Q: What does HSE06 + spin-orbit coupling give for holes in tetragonal Nb2Rh2GaSb (niobium rhodium gallium antimonide) in I-42d?
A: The thermoelectric power (TEP) at 300 K with doping of 1e+18 per cubic centimetre is 485 μV/K, the thermoelectric power (TEP) at 300 K with doping of 1e+19 per cubic centimetre is 290 μV/K, the thermoelectric power (TEP) at 300 K with doping of 1e+20 per cubic centimetre is 122 μV/K and the thermoelectric power (TEP) at 300 K with doping of 1e+21 per cubic centimetre is 48 μV/K.

Task: estimate the r2SCAN + spin-orbit coupling result for negative charge carriers (e⁻) in stannite-type copper cadmium tin selenide (remark: The undoped crystal's own electrons and holes change the coefficient by 10 μV/K or more up to 10¹⁸ per cm³ at 300 K, up to 10¹⁹ at 600 K and up to 10¹⁹ at 900 K, and the second set's often at heavier doping and lower temperature too. Those values hang on the gap, and on giving electrons and holes the same relaxation time. r2SCAN can close a real gap).
Answer: thermoelectric power (TEP) at 300 K with doping of 1e+18 per cubic centimetre -77 μV/K, thermoelectric power (TEP) at 300 K with doping of 1e+19 per cubic centimetre -55 μV/K and thermoelectric power (TEP) at 300 K with doping of 1e+20 per cubic centimetre -41 μV/K

Task: estimate the r2SCAN + spin-orbit coupling result for holes in orthorhombic zinc selenite (ZnSeO3) in Pnma.
Answer: thermoelectric power (TEP) at 300 K with doping of 1e+18 per cubic centimetre 678 μV/K, thermoelectric power (TEP) at 300 K with doping of 1e+19 per cubic centimetre 480 μV/K, thermoelectric power (TEP) at 300 K with doping of 1e+20 per cubic centimetre 286 μV/K and thermoelectric power (TEP) at 300 K with doping of 1e+21 per cubic centimetre 125 μV/K

Task: estimate the r2SCAN + spin-orbit coupling result for negative charge carriers (e⁻) in weberite-type Ag2MgGaF7.
Answer: thermoelectric power (TEP) at 300 K with doping of 1e+18 per cubic centimetre -414 μV/K, thermoelectric power (TEP) at 300 K with doping of 1e+19 per cubic centimetre -222 μV/K and thermoelectric power (TEP) at 300 K with doping of 1e+20 per cubic centimetre -74 μV/K

Task: estimate the r2SCAN + spin-orbit coupling result for negative charge carriers (e⁻) in monoclinic In2ThBr6 (indium thorium bromide) in C2/c.
Answer: thermoelectric power (TEP) at 300 K with doping of 1e+18 per cubic centimetre -653 μV/K, thermoelectric power (TEP) at 300 K with doping of 1e+19 per cubic centimetre -455 μV/K, thermoelectric power (TEP) at 300 K with doping of 1e+20 per cubic centimetre -262 μV/K and thermoelectric power (TEP) at 300 K with doping of 1e+21 per cubic centimetre -82 μV/K

Q: What does HSE06 + spin-orbit coupling give for electrons in C6H8AgIN2 in P-1?
A: The thermoelectric power (TEP) at 300 K with doping of 1e+18 per cubic centimetre is -612 μV/K, the thermoelectric power (TEP) at 300 K with doping of 1e+19 per cubic centimetre is -414 μV/K, the thermoelectric power (TEP) at 300 K with doping of 1e+20 per cubic centimetre is -217 μV/K and the thermoelectric power (TEP) at 300 K with doping of 1e+21 per cubic centimetre is -51 μV/K.

Q: What does DFT-HSE06 give for electrons in DyIrSi3 in I4mm?
A: The thermoelectric power (TEP) at 300 K with doping of 1e+18 per cubic centimetre is 2 μV/K, the thermoelectric power (TEP) at 300 K with doping of 1e+19 per cubic centimetre is 2 μV/K, the thermoelectric power (TEP) at 300 K with doping of 1e+20 per cubic centimetre is 2 μV/K and the thermoelectric power (TEP) at 300 K with doping of 1e+21 per cubic centimetre is 3 μV/K.

Task: estimate the HSE06 + spin-orbit coupling result for holes in CaRh2Ge2 in I4/mmm.
Answer: thermoelectric power (TEP) at 300 K with doping of 1e+18 per cubic centimetre 0 μV/K, thermoelectric power (TEP) at 300 K with doping of 1e+19 per cubic centimetre 0 μV/K, thermoelectric power (TEP) at 300 K with doping of 1e+20 per cubic centimetre 0 μV/K and thermoelectric power (TEP) at 300 K with doping of 1e+21 per cubic centimetre 0 μV/K